r2SCAN on r2SCAN+rVV10 geometries gives a vacuum-separated Hf0.5Zr0.5O2 (110) slab containing 8 cation planes and constructed from the non-centrosymmetric orthorhombic structure (space group Pca2_1) (polar axis: c, ordering: alternate Hf and Zr planes, adsorbate loading per face: 4 H2O per 37 Å²) (remark: the same calculation in r2SCAN+rVV10 missed its lab check) a surface energy (mean of both faces, relative to the crystal and free H2O at 0 K) of -0.67 J/m² and an energy change from the bare film (per H2O taken up, negative if favorable) of -1.376 eV. PBEsol on r2SCAN+rVV10 geometries gives a free-standing (001) film of 5 cation layers cut from antipolar orthorhombic (Pbca) ZrO2 (indexed on a 10.1 × 5.3 × 5.1 Å cell, bare) (remark: not checked against measurements) a surface energy (mean of both faces) of 1.69 J/m², an energy relative to the bulk monoclinic (P21/c) phase of 598.3 meV per cation, an energy of the crystal that it was cut from relative to the bulk monoclinic (P21/c) phase of 41.0 meV per cation and a magnitude of the difference between its faces' vacuum levels of 0.00 eV. PBEsol on r2SCAN+rVV10 geometries predicts that a free-standing (111) film of 5 cation layers cut from non-polar orthorhombic (Pbcn) HfO2 (indexed on a 4.9 × 5.7 × 5.2 Å cell, with 1 HF taken up on each face per 48 Å² cell) (remark: not checked against measurements) has a surface energy (mean of both faces, relative to the crystal and free HF at 0 K) of 0.56 J/m², an energy relative to the bulk monoclinic (P21/c) phase and free HF at 0 K of 302.0 meV per cation, an energy of the crystal that it was cut from relative to the bulk monoclinic (P21/c) phase of 133.1 meV per cation and an energy change from the bare film (per HF taken up, negative if favorable) of -2.429 eV. r2SCAN+rVV10 gives a free-standing β-Ga2O3 (001) slab (C2/m phase) with 6 cation layers (indexed on a 12.2 × 3.0 × 5.8 Å cell, 2×1 cell, with 2 × (O replaced by 2 F) on each face per 37 Å² cell) (remark: not checked against measurements) a surface energy (mean of both faces, relative to the crystal and free HF and H2O at 0 K) of -0.18 J/m², an energy relative to the bulk β (C2/m) phase and free HF and H2O at 0 K of -34.9 meV per cation, an energy change from the bare film (per O replaced by 2 F, taking up HF and giving off H2O, negative if favorable) of -2.383 eV, a magnitude of the difference between its faces' vacuum levels of 0.00 eV and a change in ionisation energy from the bare film (from the bulk band edge, mean of both faces) of 0.58 eV.